Within PBEsol + Landauer transport, N impurity at the hcp Ru (11-21)[1-100] symmetric tilt GB (interstitial impurity, 1.19 impurity atoms per nm²) (remark: the same calculation in r2SCAN missed its lab check on pure metals' clean boundaries; may not be converged) is found to have an additional specific resistance due to the solute of 0.067 fΩ m², a specific resistance (resistance × area) of 0.465 fΩ m², a R̄ of 42.0 % and a ballistic Landauer conductance per unit area of 0.9037 ×10¹⁵ S/m².
SiF₂N(CH₃)₂(ads) → N(CH₃)₂(ads) + SiF₂(ads) on PtSi(011) with Si termination, axes b < a < c was studied in RPBE//rev-vdW-DF2, where its transition-state energy relative to the adsorbed reactant equals 0.66 eV.
Within ωB97M-V//ωB97X-D3(BJ), loss of I⁻ from gaseous FeI₃⁻ to give FeI₂ (remark: not checked against measurements; unsure, as CCSD(T) disagrees) is found to have a ΔE_diss(0 K) of 2.47 eV.
the gas-phase reaction TeH(iBu) → TeH + iBu was studied in r2SCAN-D4//PBE0-D3(BJ) (remark: spin-orbit coupling is treated only roughly), where its bond dissociation energy at 298 K (as an enthalpy) equals 196.7 kJ/mol.
Within r2SCAN+rVV10, one CH4 molecule on free-standing pristine hexagonal bilayer SiO2 (remark: r2SCAN+rVV10 missed its lab check on the few such cases measured) is found to have an energy at the translocation transition state relative to the isolated gas species and membrane of 1.83 eV, a physisorption energy (negative if bound) of -0.131 eV, an energy change from the free gas to the well inside the opening of 0.299 eV, an activation energy for permeation from the physisorbed state of 1.96 eV and an energy barrier from the in-pore well to the highest point of the permeation path of 1.53 eV.
Within r2SCAN+rVV10, the reaction SiMe3(NEt2) → C7H18NSi* + H* (by C-H scission; SiMe3(NEt2) = (diethylamino)trimethylsilane) on bare (110) face of molybdenum (1.12 nm² surface unit cell) is found to have a C–H separation at the saddle point for the bond that breaks of 1.50 Å, a TS imaginary frequency (lower bound) of 1085 1/cm and a ΔE_ZPE of the transition state with respect to the isolated reactants of -0.21 eV.
Within r2SCAN, an O atom (bonded to 3 In and 1 Ga; 3.31 Å from the defect) at interstitial H (charge -1; as H on metal; nearest metals In at 1.8 Å, Ga at 2.1 Å, In at 2.3 Å, Ga at 3.3 Å and In at 3.4 Å) in a-In-Ga-O (cation ratio In:Ga = 1:1) (remark: not checked against measurements; a learned potential made the glass; usually not the lowest form at this charge; without the cell's charged background, about 0.2 eV higher per unit of positive charge; with the core hole its sign may differ) is found to have an O 1s XPS binding energy shift (initial-state approximation) referenced to the mean of all O sites in the defect-free film of -0.42 eV and an initial-state oxygen 1s core-electron binding energy minus that of the same atom without the defect of 0.01 eV.
An O atom (bonded to 2 In, 1 Ga and 1 Zn; 3.63 Å from the defect) at an O vacancy holding one H (charge -1; as H on metal; the missing O was bonded to 1 In, 1 Ga and 1 Zn; nearest metals In at 1.5 Å, Ga at 1.7 Å, Zn at 1.9 Å, Zn at 3.4 Å and Zn at 3.4 Å) in a-InGaZnO₄ at a low density of 5.24 g/cm³ was studied in LAK on r2SCAN geometries (remark: such values missed their lab check; a learned potential made the glass; metals trap two of the electrons, and in HSE06 such forms are almost never as stable as charge +1), where its C_Q(¹⁷O) equals 2.56 MHz.
Within scalar-relativistic CCSD(T), an isolated neutral Fe–Mo atom pair (lowest-energy state found, with respect to the isolated atoms) (remark: not checked against measurements; less sure, as one determinant describes the pair poorly) is found to have an energy relative to the separated atoms at R = 1 Å of 97.40 eV, an energy relative to the separated atoms at R = 1.1 Å of 56.84 eV, an energy relative to the separated atoms at R = 1.3 Å of 17.63 eV, an energy relative to the separated atoms at R = 1.4 Å of 9.063 eV, an energy relative to the separated atoms at R = 1.5 Å of 4.370 eV and an energy relative to the separated atoms at R = 1.6 Å of 1.813 eV.
Within HSE06 (partly with r2SCAN force constants) + T-matrix and Boltzmann transport, the Pᵢ defect in 4H-carborundum (polytype 4H, defect charge +1, defect conc. 1E20/cm3, excl. free-carrier scattering, directional avg.) (remark: the same calculation in r2SCAN missed its lab check on dopants that give free carriers; the defect's scattering is probably a little low; from a small supercell, whose images affect the defect strongly) is found to have a κph at 300 K for a 20 nm phonon-boundary scattering length of 22.6 W/m-K, a κph at 300 K for a 100 nm phonon-boundary scattering length of 43.5 W/m-K and a κph at 300 K for a 1000 nm phonon-boundary scattering length of 72.5 W/m-K.
An O atom (neighbours Ga at 1.80 Å (which has 4 O), Ga at 1.94 Å (5 O), Ga at 1.97 Å (3 O); 2.9 Å from the defect) at an O vacancy holding one H (charge 0; as H on metal; the missing O was bonded to 2 Ga and 2 Zn; nearest metals Ga at 1.9 Å, Zn at 2.1 Å, Ga at 2.1 Å, Zn at 3.2 Å and Ga at 3.2 Å) in amorphous Ga-Zn oxide (Ga:Zn = 2:1) was studied in r2SCAN (remark: not checked against measurements; a learned potential made the glass; this form is never the stable one in HSE06), where its ¹⁷O isotropic hfcc equals -33.3 MHz, its ¹⁷O HFC tensor principal value of least magnitude equals -23.4 MHz, its principal value of A(¹⁷O) with the second-largest magnitude equals -23.5 MHz and its ¹⁷O HFC tensor principal value of greatest magnitude equals -53.1 MHz.
A C atom (bonded to 2 H, C and Al; C-C 1.54 Å, C-Al 2.02 Å) of intact adsorbed AlEt3 on amorphous Al₂O₃ with a surface OH density of 7.2 nm⁻² (0.90 nm⁻² coverage) was studied in r2SCAN ΔSCF on r2SCAN+rVV10 geometries (remark: its lab check passed, but had no case like this; one small patch, and a learned potential made the glass; the surface is metastable, as it has a lower form), where its EB(C 1s) (adsorbate-free surface E_vac = 0, calibrated to one experimental line) equals 288.11 eV.
Within ωB97X-D3(BJ), the gas-phase ligand exchange ZnCl2 + AlI3 → ZnClI + AlClI2 is found to have a r(Zn–Cl) of the reacting bond in the first reactant of 2.08 Å, a Mayer bond order (MBO) of the reactive Zn–Cl bond in the first reactant of 1.10, a Hirshfeld atomic charge on zinc in reactant 1 of 0.56 e, a second reactant's reacting Al–I bond length of 2.43 Å, a Mayer bond order in reactant 2 of the Al–I bond involved in the reaction of 1.29 and a Hirshfeld partial charge on the Al atom of the second reactant of 0.35 e.
Within ωB97M-V//r2SCAN+rVV10, CO adsorbate on dimerized Si₀.₅Ge₀.₅(100), 2×1 reconstruction, every dimer atom carrying exactly one Cl (not dissociated, surface concentration 0.82E14 cm-2) (remark: not checked against measurements; one random arrangement of the alloy) is found to have an adsorption energy (negative if bound) of -0.11 eV.
Within transition-state theory on r2SCAN+rVV10, the reaction HfCp(NMe2)3 → C11H22HfN3* + H* (by C-H scission; HfCp(NMe2)3 = (cyclopentadienyl)tris(dimethylamido)hafnium) at a full inhibitor layer of trimethoxy(phenyl)silane (bound by SiPh(OMe)3 → SiC9H13O3* + ½ H2; 1.3 per nm²), less one molecule per cell, on bare (110) face of tungsten (surface cell area 1.48 nm², p = 10 Pa) (remark: not checked against measurements; an unconfirmed saddle; with estimated vibrations) is found to have an Arrhenius activation energy of the reaction from the adsorbed state at 250 °C of 0.35 eV, a log10(A / s⁻¹) for the reaction from the adsorbed state at 250 °C of 13.1, a log10(k/s⁻¹) from the adsorbed state at 250 °C of 9.7 and a log10 of the reaction probability per impingement at T = 250 °C of 0.0.
A Zn atom (bonded to 4 O at 1.90 to 2.11 Å) in In-Ga-Zn oxide (amorphous, 5:1:6 metal atomic ratio) (pristine, quenched model 4) was studied in r2SCAN with semicore states (remark: such values missed their lab check; a learned potential made the glass), where its ⁶⁷Zn quadrupolar coupling constant C_Q equals 29.5 MHz.
The model's 20 O atoms bonded to two Zr and one Hf in the orthorhombic Hf0.5Zr0.5O2 in a stack of orthorhombic Hf₀.₅Zr₀.₅O₂(100)/amorphous SiO₂ stack was studied in PBEsol on HSE06 geometries (remark: atoms' shifts narrowly missed their lab check; one small model of the interface; the alloy is an ordered stand-in), where its mean initial-state O 1s binding-energy shift (relative to the mean line inside the orthorhombic Hf0.5Zr0.5O2) equals -0.14 eV, its lowest initial-state O 1s binding-energy shift (relative to the mean line inside the orthorhombic Hf0.5Zr0.5O2) equals -0.30 eV and its highest initial-state O 1s binding-energy shift (relative to the mean line inside the orthorhombic Hf0.5Zr0.5O2) equals 0.21 eV.
the gas-phase reaction Co(EtCp)2 + NH3 → Co(EtCp)(NH2) + EtCpH was studied in ωB97M(2)//PBE0-D3(BJ) (remark: not checked against measurements; far from the other functionals; a ground state's spin is unsure), where its ΔH(298 K) of reaction equals 261.7 kJ/mol.
An ordered monolayer of the carboxylic acid C3H6O2 (R-COOH → RCOO* + H*, R = ethyl, H* on a surface anion) on bare m-HfO₂(-111) surface was studied in r2SCAN+rVV10 on rev-vdW-DF2 geometries (remark: this kind of calculation missed its lab check), where its energetically most favourable coverage on a per-molecule basis, of 2.29 and 4.58 equals 2.29 molecules/nm².
the reaction CHCHCH2O* + O* → CCHCH2O* + OH* on Co(0001) was studied in rev-vdW-DF2, where its C-H bond length in the transition state (breaking bond) equals 1.43 Å, its TS H···O distance (bond formation) equals 1.29 Å, its imaginary frequency of the transition state (magnitude, rigid slab) equals 1535 1/cm, its q_ads(TS), net Bader charge equals -1.77 e and its ΔE_ZPE‡ for the forward reaction equals -0.12 eV.
Diffusion of O-site N via O vacancies in monoclinic gallium sesquioxide (path: the lowest for long-range travel along one line, charge +1) was studied in HSE06 (remark: a rival form or path lies close; not checked against measurements), where its lowest principal component of the activation elastic dipole tensor, transition state minus the orientation average of the ground state (positive if the crystal expands) equals -4.7 eV, its intermediate principal component of the activation elastic dipole, saddle point minus orientation-averaged ground state (positive if it expands the crystal) equals -0.5 eV and its ΔP_max, largest principal elastic dipole of the transition state after subtracting the orientation-averaged ground-state dipole (positive for dilatation of the crystal) equals 3.9 eV.
an SnS-type monolayer of GeSe (at -2% strain along the zigzag axis with the other axis held, relaxed from a polar start) was studied in r2SCAN+rVV10 (remark: not checked against measurements), where its lattice parameter in the armchair direction equals 4.616 Å, its zigzag-direction cell parameter equals 3.697 Å, its thickness measured from the bottom atomic plane to the top atomic plane equals 2.59 Å, its polar displacement of the metal atoms along the armchair direction equals 0.566 Å, its armchair component of the 2D stress (tension taken as positive) equals -0.46 N/m and its in-plane 2D stress along zigzag (negative if compressive) equals -1.04 N/m.
Within HSE06, the Vac_O defect in ZrSiO₄ (zirconium(IV) silicate) (No. 141) (most stable configuration of each charge state) (remark: not checked against measurements) is found to have a relaxation volume in charge state 0 of -3.2 Å³, a dE_f/dε for biaxial strain in the (001) plane, tension positive, q = 0 of 39 meV/%, a lowest slope of formation energy vs. tensile strain among defect orientations, uniaxial stress along [100], charge 0 of 15 meV/% and a dE_f/dε for uniaxial stress ∥ [100] (ε > 0 in tension, q = 0, max. over orientations) of 23 meV/%.
Within r2SCAN+rVV10, a slab model of the monoclinic Hf₀.₅Zr₀.₅O₂ (011) surface (P21/c, free-standing, 8 cation layers) (Hf and Zr on alternate atomic planes, top and bottom surfaces each with 1 O exchanged for 1 NH per 38 Å² cell) (remark: not checked against measurements; sensitive to the arrangement of H) is found to have an average bond length d of NH with 3 cation neighbors on the lower-vacuum-level side of 2.32 Å, a mean net charge per NH from Bader analysis (bound to 3 cations, lower-vacuum-level face) of -1.23 e, an avg. O bond length (O CN = 2, lower-E_vac side) of 1.98 Å, an average Bader charge of 2-fold cation-coordinated oxygen at the lower-vacuum-level surface of -1.22 e, an avg. O bond length (O CN = 3, lower-E_vac side) of 2.11 Å and an average Bader charge of 3-fold cation-coordinated oxygen at the lower-vacuum-level surface of -1.32 e.
Within transition-state theory on rev-vdW-DF2//r2SCAN+rVV10, the reaction Mo(CO)6 → MoC6O6* (in which the surface's Si-N bond parts) on non-crystalline Si₃N₄ with areal densities of 4.3 F and 4.3 NH per square nanometre (surface cell area 1.16 nm², p = 10 Pa) (remark: this method missed its lab check on sticking probabilities; its edge-sharing tetrahedra may be unusually reactive; one patch of a glass that a learned potential made; the slab has a lower form; with estimated vibrations) is found to have a base-10 logarithm of the per-site net rate in s⁻¹ at 150 °C, assuming no competing reactions of -18.3, a base-10 logarithm of the per-site net rate in s⁻¹ at 250 °C, assuming no competing reactions of -14.7, a base-10 logarithm of the per-site net rate in s⁻¹ at 350 °C, assuming no competing reactions of -12.3 and a base-10 logarithm of the per-site net rate in s⁻¹ at 450 °C, assuming no competing reactions of -11.1.
Sn on In's site in zinc-blende InP (F-43m) (charge +1, no free-carrier scattering, 1e20 defects/cm³, 300 K, relaxation-time approximation) was studied in HSE06 (partly with r2SCAN force constants) + T-matrix and Boltzmann transport (remark: the same calculation in r2SCAN missed its lab check on dopants that give free carriers; the defect's scattering is probably a little low), where its frequency up to which the spectral thermal conductivity integrates to 50% of κ_lat equals 1.5 THz and its phonon mean-free-path threshold below which 50% of heat conduction occurs equals 730 nm.
Within RPBE//rev-vdW-DF2, the surface step RhCl(PF₃)₂* + AlI₃* → Rh(PF₃)₂* + AlClI₃* on the Al/Rh-terminated (110) face of RhAl (remark: only an estimate, as no saddle converged; further bonds break past the saddle) is found to have an activation barrier with respect to the separately adsorbed reactants of 0.56 eV.
The Nᵢ defect in ZrSi (zirconium monosilicide) (No. 63) was studied in RPBE + defect scattering theory (remark: not checked against measurements; another form has nearly the same energy), where its orientationally averaged specific residual resistivity (dilute limit) equals 47.8 μΩ cm per at.%.
gaseous CHCCHCCHCHO was studied in PBE0-D3(BJ), where its nearest-neighbour C–H distance equals 1.060 Å, its length of the longest C-H bond equals 1.11 Å, its minimum C–C bond length equals 1.200 Å, its longest bonded C-C distance equals 1.48 Å and its distance between bonded C and O atoms equals 1.20 Å.
Within r2SCAN+rVV10, wurtzite AlN with Li on 2.08% of the cation sites and Si on 4.17% of the cation sites (stress-free, one quasi-random Al45Si2LiN48 cell) (remark: not checked against measurements) is found to have a unit-cell dimension a of 3.100 Å and a cell parameter c of 4.964 Å.
the TiN/Al₀.₆₇Sc₀.₃₃N/TiN stack in short circuit ((0001)-oriented wurtzite film, Ti-terminated (111) electrodes) (8 cation planes thick, ordered alloy with zigzag chains of the rarer cation, at +2% biaxial strain, rock-salt TiN strained to fit the film, abrupt single-domain model) was studied in LDA on r2SCAN+rVV10 geometries (remark: not checked against measurements; a band edge may be pinned at the Fermi level), where its out-of-plane electric field E_film (negative if opposed to the polarization P) equals 5.3 MV/cm.
Within HSE06 on r2SCAN geometries, an In atom (bonded to 5 O at 2.05 to 2.20 Å) in a-In-Ga-O (cation ratio In:Ga = 3:1) (pristine, quenched model 3) (remark: such values missed their lab check, which had only other elements; a learned potential made the glass) is found to have a ¹¹⁵In quadrupole coupling C_Q (eQV_zz/h) of -269 MHz.